{"compound": "VO10N3 (101) surface", "space_group": "P2_1/c", "method": "r²SCAN+rVV10", "surface energy γ [J/m2]": 0.15}